DFT results

Calculations on RbLiCdF6 (space group P312) with HSE06 yield a lowest optical phonon frequency at Γ (imaginary shown as negative) of -344.8 cm-1.
With PBEsol, we obtain for ScTi2InC (space group P4/mmm) a lowest optical phonon frequency at Γ (imaginary shown as negative) of 142.4 cm-1.
With PBEsol+D3(BJ), we obtain for Ca4Bi2O (space group I4/mmm) a lowest optical phonon frequency at Γ (imaginary shown as negative) of 61.44 cm-1.
With HSE06, we obtain for MoVAl6 (space group P4/mmm) a lowest optical phonon frequency at Γ (imaginary shown as negative) of 149.5 cm-1.
With rigid-ion Morse (force field), we obtain for Si3GeO8 (space group Pmmm) a lowest optical phonon frequency at Γ (imaginary shown as negative) of 165.7 cm-1.
With vdW-DF-cx, we obtain for AlPd3 (space group Pm-3m) a lowest optical phonon frequency at Γ (imaginary shown as negative) of 127.8 cm-1.
With PBEsol, we obtain for HgZn3Te4 (space group R3m) a lowest optical phonon frequency at Γ (imaginary shown as negative) of 22.33 cm-1, a direction-averaged lattice contribution to the thermal conductivity at 300 K of 2.721 W/m-K, a lattice contribution to the thermal conductivity normal to the c axis at 300 K of 3.320 W/m-K and an average lattice thermal conductivity of the isotopically pure crystal at 300 K of 2.773 W/m-K.
Calculations on MgTaAu2 (space group P4/mmm) with PBEsol yield a lowest optical phonon frequency at Γ (imaginary shown as negative) of 77.57 cm-1, a basal-plane resistivity due to electron-phonon scattering at 300 K of 11.92 μΩ cm, a c-axis electron-phonon resistivity at 300 K of 22.13 μΩ cm, an e-ph coupling constant of 0.560 and an electronic MFP λ_e (T = 300 K) of 7.086 nm.
With PBEsol, we obtain for CsTl2InBr4 (space group P2/m) a lowest optical phonon frequency at Γ (imaginary shown as negative) of -30.41 cm-1, a mean electronic dielectric constant ε_∞ of 4.631 and a zero-frequency electronic refractive index (directional average) of 2.152.
With LDA, we obtain for LiAuH2 (space group R-3m) (-3% uniaxial deformation along [11-20]) a lowest optical phonon frequency at Γ (imaginary shown as negative) of 237.9 cm-1.
Calculations on GeTe3 (space group P4/mmm) with PET-OMAD-S (machine-learned potential) yield a lowest optical phonon frequency at Γ (imaginary shown as negative) of -72.60 cm-1.
With rVV10, we obtain for AlAsSiSe (space group P3m1) (-1% uniaxial deformation along [11-20]) a lowest optical phonon frequency at Γ (imaginary shown as negative) of 66.60 cm-1.
Calculations on ZrTi2O6 (space group Cm) with r2SCAN yield a lowest optical phonon frequency at Γ (imaginary shown as negative) of 100.2 cm-1, a mean electronic dielectric constant ε_∞ of 5.390 and a zero-frequency electronic refractive index (directional average) of 2.322.
With r2SCAN, we obtain for AgCd2GaTe4 (space group Pmn2_1) a lowest optical phonon frequency at Γ (imaginary shown as negative) of 28.27 cm-1.
Calculations on TiAlC2 (space group P4/mmm) with LDA yield a lowest optical phonon frequency at Γ (imaginary shown as negative) of 203.5 cm-1.
Calculations on ordered HfS0.5SeTe0.5 (space group P3m1) with r2SCAN+rVV10 yield a lowest optical phonon frequency at Γ (imaginary shown as negative) of 17.76 cm-1.